Simulation summary

* α-cristobalite SiO2(101) surface with 4.9 OCH3 groups per nm², surface O atom (bonded to C and Si, and to Al of the adsorbate; 0.9 Å below the adsorbate-free surface's top heavy atom) beside reacted AlMe3 (split into C2H6Al (on O) and C2H6 (with CH3 from the slab, with no bond to the surface)), θ = 0.61 nm⁻²: PBEsol ΔSCF on r²SCAN+rVV10 geometries (remark: its lab check passed, but had no case like this; other products may be lower) core-level O 1s binding energy (from the vacuum level of the adsorbate-free surface, calibrated to one measured line) 538.29 eV, core-level O 1s binding-energy shift (relative to the substrate's own line) 1.43 eV